| formula | space group | system | functional | remark | result |
|---|---|---|---|---|---|
| Ca2CrO4 | No. 139 | shear strain of +1.5% between the [110] and [001] directions | PBEsol+DMFT | - | calculated band gap 0.0 eV |
| In5N2PAs2 | No. 44 | - | PET-MAD-S 1.6 (machine-learned potential) | without LO-TO splitting | highest Γ-point phonon frequency 492 cm⁻¹ |